Computed values

## isolated slab with 8 metal-atom layers built from bulk P42/nmc HfO2 in the (110) orientation, (a, b, c) = (3.6, 3.6, 5.2) Å for indexing, 2:1 F-for-O exchange on both faces, 2 O replaced per face per 26 Å² cell
LDA on r²SCAN+rVV10 geometries results
remark: not checked against measurements; the bare film is only metastable; it may have no barrier to the lower form; only metastable
energy of the exchange reaction between the bare film and HF, evolving H2O, per O replaced by 2 F (negative if exothermic): -2.980 eV

## uncoated GaN(10-10) substrate, ordered monolayer of the amine C10H6F17N (R-NH2 → RNH2*, R = 1H,1H,2H,2H-perfluorodecyl), surface density 2.43 molecules per nm², 2 in each cell
optB88-vdW on rev-vdW-DF2 geometries results
remark: not checked against measurements; protons moved, so the layer isn't quite the equation's product
monolayer formation energy per molecule from the uncoated substrate and the vapor (negative values favorable): -3.33 eV

## zinc monoxide, Os incorporated on the Zn sublattice, charge +3, spin 1/2, about Cs symmetry, nucleus: O with 4 Zn at 1.93 to 1.99 Å, 3.94 Å from the atom with the most spin, mean of 2 alike
PBEsol on HSE06 geometries results
a_iso(¹⁷O): -4.40 MHz
A_dip(¹⁷O) (A∥ = A_iso + 2A_dip): -1.27 MHz
¹⁷O quadrupole coupling constant: -0.44 MHz
local spin population from Voronoi analysis: 0.007 electrons

## Ru(0001)-(1×1)-H with H in all fcc hollows, C atom (in a molecule with no bond to the surface; bonded to 3 H and C; one of 2 alike) of intact adsorbed SiMe3(NEt2), coverage 0.99 × 10¹⁴ cm⁻²
r²SCAN ΔSCF on r²SCAN+rVV10 geometries results
remark: not checked against measurements; at best metastable, as a reacted form is lower
core-level C 1s binding-energy shift (relative to C bonded to 3 H and C in gaseous SiMe3(NEt2), after adding the adsorbate-free surface's work function): -1.08 eV
initial-state part of the C 1s shift (relative to C bonded to 3 H and C in gaseous SiMe3(NEt2), after adding the adsorbate-free surface's work function): 0.47 eV
final-state (screening) part of the C 1s shift (relative to C bonded to 3 H and C in gaseous SiMe3(NEt2), after adding the adsorbate-free surface's work function): -1.55 eV

## a shorted capacitor of wurtzite Al0.67Sc0.33N (0001) between Ti-ended TiN(111) electrodes, 8 cation planes thick, ordered alloy with zigzag chains of the rarer cation, rock-salt TiN strained to fit the film, abrupt single-domain model, with 1 N removed and 1 O added for each outermost cation at its top interface, polarized toward the top interface, at the interface that the polarization points away from
r²SCAN+rVV10 results
remark: not checked against measurements; the electrode is strained by up to 5.6%
height of the first electrode layer above the film's outermost cations: 2.45 Å
rumpling of the electrode's first atomic plane: 0.08 Å
Bader charge summed over the near half of the electrode, per interface area: 5.61 e/nm²
mean QTAIM charge of the outermost N atoms in the film: -2.19 e
maximum vertical offset Δz of the film's N from its outermost cations (positive toward the electrode): 0.83 Å

## ZnS in the cubic F-43m structure with 1.56% of the Zn atoms replaced by Al (4.0×10²⁰ cm⁻³), periodic neutral impurities, r2SCAN lattice of the undoped host
r2SCAN results
remark: not checked against measurements
mean Δa/a_0 (free cell): 0.152 %
dopant lattice expansion coefficient β = (Δa/a)/N: 3.81 Å^3
calculated ΔE_g from dopant-induced strain only: -0.021 eV

## dizinc stannate (P4122, #91), La incorporated on the Sn sublattice
r²SCAN with HSE06 band edges results
remark: a lower state may be missing; this method missed its lab check
highest stable charge q: 1 e

## O-deficient site (V_O) with added N close to the a-HfO2/a-In2O3 interface, d_int = 1.0 Å (in a-HfO2, from interface #1)
HISS results
remark: one site in one model; the defect moves or rebonds away from this site; includes a wider rearrangement of the stack; the same calculation in HSE06 missed its lab check
(+5/+4) charge transition level above the a-In2O3 VBM: 1.55 eV
(+4/+2) charge transition level above the a-In2O3 VBM: 1.96 eV

## bromine-modified α-Al2O3(0001) (2.9 O/nm² of the bare surface replaced, each by 2 Br), reaction O(surface) + Br2(g) → 2 Br(surface) + 1/2 O2(g), simulation cell with a 1.37 nm² cross-section parallel to the surface
HSE06//r²SCAN+rVV10 results
remark: not checked against measurements; a rebuilt layer, which a real surface needn't reach
integral reaction energy at this coverage, averaged from zero coverage: -0.01 eV

## gas-phase DEA of ZrCl3(hmds) releasing the bis(trimethylsilyl)amide anion and neutral ZrCl3, hmds: bis(trimethylsilyl)amido
B2GP-PLYP-D3(BJ)//ωB97X-D3(BJ) results
remark: not checked against measurements
E_th (thermochemical, 0 K): 2.31 eV

## amorphous 1:1:2 indium-gallium-zinc oxide, O atom (bonded to 1 Ga and 3 Zn at 1.90 to 2.07 Å), quenched sample no. 8, free of defects
HSE06 on r²SCAN geometries results
remark: such values missed their lab check; a learned potential made the glass; the sign means little, as η is near 1
¹⁷O quadrupolar coupling constant C_Q: -3.56 MHz

## aluminium nitride, Cr incorporated on the Al sublattice, charge +2, spin 1/2, about Cs symmetry, nucleus: Cr with 4 N at 1.79 to 1.81 Å, part of the defect and with the most spin
HSE06 results
local spin population from Voronoi analysis: 1.088 electrons
s-projected spin magnetization within the atom's PAW sphere: 0.009 electrons
site-projected net spin of p character (PAW sphere): -0.001 electrons
N_d↑ − N_d↓ in the atom's PAW sphere: 1.079 electrons

## gaseous InMe(hfac), name: (hexafluoroacetylacetonato)(methyl)indium
binary-encounter-Bethe (BEB) theory on G0W0 levels//ωB97X-D3(BJ) results
remark: this method missed its lab check
peak electron-impact TICS: 25.4 Å²

## indium zinc oxide (amorphous, 1 In per 1 Zn), O atom (bonded to 4 In; 3.45 Å from the defect) at an O vacancy with one H 4.1 Å away (charge -1; as H on metal; the missing O was bonded to 2 In and 2 Zn; the metals nearest to the vacant site are Zn at 1.6 Å, In at 1.8 Å, In at 2.5 Å, In at 3.1 Å and Zn at 3.3 Å)
LAK on r²SCAN geometries results
remark: such values missed their lab check; a learned potential made the glass; metals trap two of the electrons, and in HSE06 such forms are almost never as stable as charge +1
¹⁷O quadrupolar coupling constant C_Q: -2.72 MHz

## H-saturated Ge(100)-(2×1) dimer surface, one H per dimer atom, reaction Ge-H* + SiH2(NEt2)2 → Ge-SiH2(NEt2)* + HNEt2 (ligand exchange on a hydrogen-ended surface), cell cross-section 1.28 nm² parallel to the surface
ωB97M-V//r²SCAN+rVV10 results
remark: not checked against measurements
adsorption energy before reaction (negative if bound): -0.76 eV
reaction energy with both reactants and products at infinite separation: -0.07 eV
ΔE_rxn from the separated reactants to the adsorbed products, prior to desorption: -0.40 eV
energy cost of desorbing the gaseous product from the surface: 0.33 eV

## cluster of 4 gold atoms on a silanized, (101)-oriented α-cristobalite SiO2 substrate with 2.4 trimethylsilyloxy and 2.4 OH groups per square nanometre, energetically preferred 3D or upright adsorption geometry
r²SCAN+rVV10 results
remark: may include a change of the surface itself; an atom lies within the surface
d_min(Au-Au) in the cluster: 2.52 Å
minimum distance to surface H atoms: 1.89 Å
net Bader charge of the cluster: -0.08 e
Σm_Hirshfeld over the cluster atoms (spin only): 0.0 μ_B
adhesion energy of the cluster to the support, without cluster relaxation energy (positive = attractive): 2.16 eV